{"compound": "monoclinic ZrO₂", "space_group": "P2₁/c, #14", "system": "B incorporated on the Zr sublattice, -1 charge state, B relaxes to an interstitial-like position next to the vacated site", "method": "HSE06", "distance from B to O (the 6th to 7th nearest O among the neighbors of B and of its starting site) [Å]": 3.33, "stretching force constant between B and O (the 6th to 7th nearest O among the neighbors of B and of its starting site) [eV/Å²]": -0.7}
{"compound": "MgO", "system": "B incorporated on the O sublattice, +3 charge state, B relaxes to an interstitial-like position next to the vacated site", "method": "r2SCAN", "distance from B to O (the 3 nearest O among the neighbors of B and of its starting site) [Å]": 1.52, "stretching force constant between B and O (the 3 nearest O among the neighbors of B and of its starting site) [eV/Å²]": 8.6, "distance from B to Mg (the 3 nearest Mg among the neighbors of B and of its starting site) [Å]": 2.14, "stretching force constant between B and Mg (the 3 nearest Mg among the neighbors of B and of its starting site) [eV/Å²]": 8.6, "distance from B to Mg (the 4th nearest Mg among the neighbors of B and of its starting site) [Å]": 2.17, "stretching force constant between B and Mg (the 4th nearest Mg among the neighbors of B and of its starting site) [eV/Å²]": 7.9}
{"compound": "bixbyite In₂O₃", "system": "B incorporated on the In sublattice, neutral B_In, C2 host site, B relaxed into an interstitial-vacancy-like configuration", "method": "PBEsol", "distance from B to O (the nearest O among the neighbors of B and of its starting site) [Å]": 1.40, "stretching force constant between B and O (the nearest O among the neighbors of B and of its starting site) [eV/Å²]": 18.7, "distance from B to O (the 2nd to 3rd nearest O among the neighbors of B and of its starting site) [Å]": 1.42, "stretching force constant between B and O (the 2nd to 3rd nearest O among the neighbors of B and of its starting site) [eV/Å²]": 16.4, "distance from B to O (the 4th nearest O among the neighbors of B and of its starting site) [Å]": 3.07, "stretching force constant between B and O (the 4th nearest O among the neighbors of B and of its starting site) [eV/Å²]": -0.7}